Computed values

dehydrated amorphous SiO2 with strained, exposed Si sites and 1.4 free OH/nm², N atom (bonded to 2 C and Si, and to Si of the surface) of intact adsorbed SiMe2(NMe2)2, surface concentration Γ = 0.69 nm⁻²
functional: r2SCAN ΔSCF on r2SCAN+rVV10 geometries
remark: not checked against measurements; one small patch, and a learned potential made the glass; the surface is metastable, as it has a lower form
N 1s photoemission peak shift on the binding-energy scale, taking N coordinated to 2 C and one Si in vapor-phase SiMe2(NMe2)2 as zero: 2.41 eV
N 1s BE shift (initial-state only, vs. N bound to 2 C and Si in (Me2N)2SiMe2 gas): 3.46 eV
final-state contribution to the N 1s binding-energy shift relative to N bonded to 2 C and Si in gas-phase SiMe2(NMe2)2: -1.05 eV

beta-silicon nitride, complex formed by a hydrogen interstitial and a carbon dopant on a silicon site, charge +1, atom: N with 1 H at 1.01 Å and 2 Si at 1.70 Å, 1.0 Å from the defect
functional: HSE06 ΔSCF on r2SCAN geometries
remark: such values missed their lab check
N 1s binding energy shift with respect to the corresponding site in the pristine bulk: 0.34 eV
N 1s core-level shift with respect to the site-averaged pristine bulk value: 0.04 eV

hydroxylated (-111) face of monoclinic-phase HfO2 bearing 2.3 terminal and 2.3 bridging OH groups per square nanometer, N atom (bonded to 3 Si, and to Hf of the surface) of intact adsorbed trisilylamine, surface concentration Γ = 0.76 nm⁻²
functional: HSE06 ΔSCF on r2SCAN+rVV10 geometries
remark: not checked against measurements
XPS chemical shift of N 1s vs. N bonded to 3 Si in SiH3(NSi2H6)(g): -1.47 eV

SiO2 film on Si3N4, N atom (bonded to 3 Si at 1.73 to 1.79 Å; 4.9 Å from the defect's centre; 3.1 Å into the amorphous Si3N4 from the interface) at an O vacancy (charge 0; 0.4 Å into the amorphous Si3N4 from the interface) in a stack
functional: r2SCAN ΔSCF on HSE06 geometries
remark: atoms' shifts narrowly missed their lab check; one small model of the interface
N 1s CLS vs. mean BE inside defect-free a-Si3N4: 0.24 eV

wurtzite gallium nitride, gold dopant on a gallium site, charge -2, atom: N with 3 Ga at 1.87 Å and 1 Au at 2.31 Å, 2.3 Å from the defect
functional: HSE06 ΔSCF on r2SCAN geometries
remark: such values missed their lab check
N 1s XPS chemical shift relative to the defect-free host: -1.76 eV

bare Ru(0001), N atom (bonded to 2 C and Hf, and to Ru of the surface; one of 3 alike) of intact adsorbed Hf(NMe2)4, coverage 0.99 per nm²
functional: r2SCAN ΔSCF on r2SCAN+rVV10 geometries
remark: not checked against measurements
BE(N 1s) + Φ(adsorbate-free surface) − BE(N 1s, N bonded to 2 C and Hf in Hf(NMe2)4 gas): 0.78 eV
initial-state contribution to the N 1s core-level shift relative to N bonded to 2 C and Hf in gas-phase Hf(NMe2)4, with the work function of the adsorbate-free surface added: 3.07 eV
final-state (screening) part of the N 1s shift (relative to N bonded to 2 C and Hf in gaseous Hf(NMe2)4, after adding the adsorbate-free surface's work function): -2.29 eV

Si(100)-(2×1), with one OH and one H on each dimer, and every OH on the same side of the row, N atom (in C8H25N4Zr; bonded to H, 2 C and Zr; donating an H bond to O) of reacted Zr(NMe2)4 (turned into C8H25N4Zr (with H from the slab, on O)), coverage 0.85 per nm²
functional: HSE06 ΔSCF on r2SCAN+rVV10 geometries
remark: not checked against measurements; other products may be lower
ΔBE(N 1s) relative to N bound to 2 C and Zr in Zr(NMe2)4(g): 1.52 eV

bare (-111) surface of monoclinic ZrO2, N atom (bonded to 2 C and Hf; one of 2 alike) of intact adsorbed Hf(NMe2)4, surface concentration Γ = 0.75 nm⁻²
functional: PBEsol ΔSCF on r2SCAN+rVV10 geometries
remark: not checked against measurements
N 1s core-level shift with respect to N bound to 2 C and Hf in gas-phase Hf(NMe2)4: -0.67 eV

Si3N4/Si(001) interface, N atom (bonded to 3 Si at 1.68 to 1.87 Å; 0.0 Å from the defect's centre; 0.7 Å into the Si from the interface) at an N dangling bond (backed by two Si) (charge +1; 0.7 Å into the Si from the interface) in a stack
functional: HSE06 ΔSCF
remark: atoms' shifts narrowly missed their lab check; one small model of the interface; includes this model's interface dipole
N 1s CLS vs. mean BE inside defect-free a-Si3N4: 0.52 eV

InGaZnO4 [P2/m], N on O's site next to Si on Ga's site, Ga and Zn ordered in rows, charge 0, on the O site with 2 Ga at 1.90 Å and 2 Zn at 1.99 to 2.34 Å, atom: N with 1 Si at 1.70 Å, 1 Ga at 1.93 Å and 2 Zn at 1.98 to 2.18 Å, part of the defect
functional: PBEsol ΔSCF on r2SCAN geometries
remark: such values missed their lab check
N 1s BE shift referenced to the nitrogen-on-oxygen defect with charge -1: 0.70 eV

amorphous Al2O3 surface at a coverage of 7.2 OH per nm², N atom (in C6H19AlN3; bonded to 2 C and Al, and to Al of the surface) of reacted Al(NMe2)3 (turned into C6H19AlN3 (with H from the slab, on Al and O)), surface concentration Γ = 0.90 nm⁻²
functional: HSE06 ΔSCF on r2SCAN+rVV10 geometries
remark: not checked against measurements; one small patch, and a learned potential made the glass; the surface is metastable, as it has a lower form; other products may be lower
N 1s core-electron binding energy shift (ΔCEBE) from N bonded to 2 C and Al in an isolated Al(NMe2)3 molecule: 0.76 eV

w-aluminum nitride, nitrogen vacancy defect, charge -1, atom: N with 4 Al at 1.84 to 1.90 Å, 3.3 Å from the defect
functional: r2SCAN ΔSCF
remark: such values missed their lab check; the ground state's spin is unsure
N 1s XPS chemical shift relative to the defect-free host: -1.02 eV
initial-state contribution to the N 1s core-level shift relative to the perfect crystal: -0.81 eV
screening contribution to the N 1s binding-energy shift with respect to the pristine crystal: -0.21 eV